First-principles data

According to HSE06@PBE, W3MoS7Se [P3m1] (-1% biaxial strain in the (0001) plane) has a computed band gap Eg of 1.15 eV.
According to GGA-PBEsol, FeCo2Ni3 [P4mm] has a cell length a of 2.446 Å, a cell parameter along the c axis of 10.55 Å, a ρ_calc of 9.202 g/cm³ and an average nearest-neighbor distance ⟨dNN⟩ of 2.442 Å.
According to PET-MAD-S 1.6 (machine-learned potential), hexagonal-diamond germanium [P6_3/mmc, No. 194] has a lowest zone-center optical phonon frequency (negative if imaginary) of 61.03 cm^-1.
According to GGA-PBE, silicon diarsenide [Pa-3, No. 205] (using the SiP2 cell parameters) has a density of states N(E) averaged over approximately EF ± 0.4 eV of 0.144 states/eV per atom.
According to SevenNet-0 (machine-learned potential), an atomically thin sheet of lead(II) oxide (in-plane εxx = εyy = -2%) has a strain energy per atom of 6.055 meV/atom and a mean in-plane 2D stress (positive = tensile) of -1.240 N/m.
At the CHGNet 0.3.0 (machine-learned potential) level, In4NAs3 [Pmm2, No. 25] ((010)-plane biaxial strain: -2%) shows a mean atomic volume of 25.1 Å³/atom.
At the LDA level, GaY2N3 [P3m1, No. 156] shows a computed band gap Eg of 0.98 eV.
According to PET-OMat-S (machine-learned potential), ZrTiSiN [R3m, No. 160] has a lowest zone-center optical phonon frequency (negative if imaginary) of 145.0 cm^-1.
According to PBE+D3(BJ), ordered GaSe0.625S0.375 [Pm, No. 6] has a ρ_calc of 4.635 g/cm³, an average nearest-neighbor distance ⟨dNN⟩ of 2.401 Å, a cell length a of 6.409 Å, a b-axis length of 3.703 Å, a cell parameter along the c axis of 15.83 Å and a conventional-cell β of 90.33 degrees.
At the GGA-PBE level, MgLaScO4 [I4mm, No. 107] (pressurized to 2 GPa) shows a mean atomic volume of 12.5 Å³/atom.
According to GGA-PBE, ordered InSb0.25As0.75 [P-43m, No. 215] has a mean atomic volume of 31.6 Å³/atom.
At the LAK level, Pd8In3Sn [P-6m2, No. 187] shows a mean atomic volume of 18.0 Å³/atom.